1. Ag with 0.2% Bi, 80 nm grains and Σ5(100) twist boundaries: PBE energy change on segregation -0.271 eV
2. 60 nm grain size Al–0.155% Y with Σ5(310) CSL boundaries: PBE energy change on segregation -1.41 eV
3. 200 nm grain size Cu–0.09% Zr with Σ5(310) CSL boundaries: PBE energy change on segregation -1.80 eV